DFT results

Ba$_4$K$_4$AsP$_3$ (space group P$\bar{4}$3m); DFT (LDA) (remark: doubtful: it includes the strain energy of another functional's geometry); excess enthalpy over a mechanical mixture of F$\bar{4}$3m KBaP and F$\bar{4}$3m KBaAs 0.992 meV per atom